| Crystal | Symmetry | Theory | Result |
|---|---|---|---|
| orthorhombic As3 In5 P2 | Imm2 | GFN1-xTB (tight binding) | shear modulus (Hill average) 18.17 GPa; Young's modulus (Hill average) 49.38 GPa; highest zone-centre vibration of the computed cell 336.9 cm⁻¹; Poisson's ratio (Hill average) 0.359; Vickers hardness (empirical estimate) 2.743 GPa; longitudinal speed of sound in a polycrystal 3.979 km/s |
| monoclinic O4 Ti1 V1 | Pc | SevenNet-l3i5 (machine-learned potential) | shear modulus (Hill average) 78.36 GPa; Young's modulus (Hill average) 206.5 GPa |
| Rb4F2BrCl | P4/m | SevenNet-0 (machine-learned potential) | shear modulus (Hill average) 4.89 GPa; Young's modulus (Hill average) 13.18 GPa; highest zone-centre vibration of the computed cell 218.3 cm⁻¹ |
| Ga7AlSb2PAs5 | Pm | PET-MAD-S 1.6 (machine-learned potential) | shear modulus (Hill average) 38.15 GPa; Young's modulus (Hill average) 94.86 GPa; highest zone-centre vibration of the computed cell 349.3 cm⁻¹; energy of mixing from Ga7AlP3As5 and Ga7AlSb3As5 in the Pm structure 13.41 meV/atom |